Calculated properties

PBEsol predicts that the (11-20) face of trigonal LaYO3 [P3m1] (slab thickness = 7.6 Å) has an electron affinity of 1.34 eV. r²SCAN gives the (110) face of cubic SbNa3 [Fm-3m] (slab thickness = 8.0 Å) an electron affinity of 3.25 eV. In the lab, SbNa3 (hexagonal, P63/mmc) shows an electron affinity of 2.5 eV (n-type photocathode).